DFT results

Formula	System	Theory	Remark	Result
Ge dangling bond (backed by two Ge and one Si) with added NH2 near the interface of SiO2 on relaxed Si0.25Ge0.75(001)	0.5 Å into the Si0.25Ge0.75 from interface 2	r2SCAN	one site in one model; shallow levels aren't counted; a lower structure may be missing	stable charge across the gap of Si0.25Ge0.75 0.00 e
Ge-alloyed polar Pca2₁ Hf0.75Zr0.25O2 with Ge on 3.12% of cation sites	stress-free, one quasi-random Hf23Zr8GeO64 cell, single domain, axis 1 the long one and 3 along the polarization as counted from fluorite	PBEsol	not checked against measurements	piezoelectric constant d33 -2.1 pm/V; piezoelectric constant d31 -3.9 pm/V; piezoelectric constant d32 -2.0 pm/V; piezoelectric constant d15 -3.9 pm/V; piezoelectric constant d24 8.7 pm/V; piezoelectric constant d33,f of a clamped film (along c) -3.89 pm/V
the reaction Al(acac)Cl2* → Al(acac)Cl* + Cl* on Al-terminated NiAl(100)	acac: acetylacetonate	r2SCAN+rVV10//rev-vdW-DF2	the same calculation in rev-vdW-DF2 missed its lab check	energy of the transition state relative to the gas-phase reactant -3.76 eV
a-In–Ga–Zn–O with cation ratio In:Ga:Zn = 10:1:1	O atom (bonded to 2 In and 1 Zn; 3.99 Å from the defect) at an O vacancy holding one H (charge -1; as H on metal; the missing O was bonded to 4 In; nearest metals In at 1.7 Å, In at 1.9 Å, In at 2.6 Å, In at 2.6 Å and In at 4.0 Å)	HSE06 on r2SCAN geometries	such values missed their lab check; a learned potential made the glass; it may ionize in a larger cell; metals trap two of the electrons, and in HSE06 such forms are almost never as stable as charge +1	quadrupole coupling C_Q of ¹⁷O 3.17 MHz